DFT results

amorphous SiO2 with 4.1 OH per nm², reaction C4H10O3P* + H* → BuPO3H2 at a full inhibitor layer of butylphosphonic acid (bound by BuPO3H2 + OH* → PC4H10O3* + H2O; 3.4 per nm²), 1.45 nm² cell by r²SCAN+rVV10 (remark: one patch of a glass that a learned potential made; the slab has a lower form) => H-O distance at the transition state (a bond that the reaction forms) 1.01 Å, O-Si distance at the transition state (a bond that the reaction forms) 2.12 Å, O-H distance at the transition state (a bond that the reaction breaks) 1.64 Å, O-Si distance at the transition state (a bond that the reaction breaks) 1.74 Å, lower bound on the transition state's imaginary frequency 209 cm-1, zero-point correction to the activation barrier -0.03 eV
amorphous Al2O3 with 7.2 OH/nm², reaction O-H* + MoO2Br2 → O-MoOBr2(OH)*, A = 1.11 nm² per cell by r²SCAN+rVV10 (remark: one patch of a glass that a learned potential made; the slab has a lower form) => H-O distance at the transition state (a bond that the reaction forms) 1.06 Å, Mo-O distance at the transition state (a bond that the reaction forms) 2.81 Å, O-H distance at the transition state (a bond that the reaction breaks) 1.45 Å, lower bound on the transition state's imaginary frequency 219 cm-1
amorphous HfO2 with 6.7 OH/nm², reaction HCOOH → O2CH* + H* (by O-H scission), A = 1.19 nm² per cell by r²SCAN+rVV10 (remark: one patch of a glass that a learned potential made; the saddle may be that of another motion) => H-O distance at the transition state (a bond that the reaction forms) 1.45 Å, O-Hf distance at the transition state (a bond that the reaction forms) 3.50 Å, O-H distance at the transition state (a bond that the reaction breaks) 1.05 Å, lower bound on the transition state's imaginary frequency 26 cm-1
amorphous WO3 with 4.1 OH per nm² (a model of tungsten's native oxide), reaction C2H5O* + H* → EtOH at a full inhibitor layer of ethanol (bound by EtOH + OH* → C2H5O* + H2O; 3.4 per nm²), 1.46 nm² cell by r²SCAN+rVV10 (remark: may be too low, as electrons probably enter the slab's coarsely sampled conduction band; one patch of a glass that a learned potential made) => H-O distance at the transition state (a bond that the reaction forms) 1.17 Å, O-H distance at the transition state (a bond that the reaction breaks) 1.28 Å, O-W distance at the transition state (a bond that the reaction breaks) 2.05 Å, lower bound on the transition state's imaginary frequency 696 cm-1, zero-point correction to the activation barrier -0.12 eV
Cu2O(100) with 5.6 bridging OH per 100 Å² (model for the native oxide on copper), reaction OH* + aniline → NHPh* + H2O, A = 1.43 nm² per cell by r²SCAN+rVV10 => H-O distance at the transition state (a bond that the reaction forms) 1.15 Å, Cu-N distance at the transition state (a bond that the reaction forms) 1.93 Å, N-H distance at the transition state (a bond that the reaction breaks) 1.35 Å, Cu-O distance at the transition state (a bond that the reaction breaks, shorter of two) 2.05 Å, Cu-O distance at the transition state (a bond that the reaction breaks, longer of two) 3.44 Å, lower bound on the transition state's imaginary frequency 461 cm-1
hydroxylated (001) surface of anatase TiO2, bearing 4.7 terminal OH groups per square nanometre, reaction O-H* + Ti(OiPr)4 → O-Ti(OiPr)3* + iPrOH (first ligand exchange), A = 1.28 nm² per surface cell by r²SCAN+rVV10 => H-O distance at the transition state (a bond that the reaction forms) 1.28 Å, Ti-O distance at the transition state (a bond that the reaction forms) 2.38 Å, O-H distance at the transition state (a bond that the reaction breaks) 1.14 Å, Ti-O distance at the transition state (a bond that the reaction breaks) 1.94 Å, lower bound on the transition state's imaginary frequency 163 cm-1